| formula | space group | functional | remark | energy of mixing ΔE<sub>mix</sub> (reference states: Li<sub>2</sub>SrBr<sub>4</sub> and Na<sub>2</sub>SrBr<sub>4</sub>, both in space group C2/m) [meV per atom] |
|---|---|---|---|---|
| NaLiSrBr4 | Cm | r²SCAN | doubtful: the cell and its end members may not have kept one structure | 10.38 |